Simulation summary

| Crystal | System | Functional | Ionization potential [eV] | lab value |
|---|---|---|---|---|
| w-AlN | (11-20) surface plane, 6.3 Å film | r2SCAN+D4 | 6.02 | AlN (P63mc): ionisation energy 9.5 eV (air-exposed epitaxial film, unchanged after sputter and anneal, synchrotron ARUPS) |
| ordered In0.5Ga0.5As | (100)-oriented slab, about 12 Å thick ({11-20} on the underlying hexagonal axes), with N for the outermost As | PBE+D4 | 4.92 | - |